Computed values

- N on Si's site with added H near the interface of pseudomorphic Si0.75Ge0.25 on Si(001), d_int = 0.3 Å (in Si, from interface #1): r²SCAN (remark: one site in one model; not checked against measurements) binding energy (positive if bound) relative to interstitial H 6.8 Å into the Si (Fermi level at the VBM of Si0.75Ge0.25) 1.94 eV, binding energy (positive if bound) relative to interstitial H 6.8 Å into the Si (Fermi level at mid-gap of Si0.75Ge0.25) 2.22 eV, binding energy (positive if bound) relative to interstitial H 6.8 Å into the Si (Fermi level at the CBM of Si0.75Ge0.25) 1.80 eV